Calculated properties

ZrSi4C5 (R3m) by PET-OMat-S (machine-learned potential) → lowest q = 0 optical phonon frequency ν_opt (minus sign if imaginary) -33.14 1/cm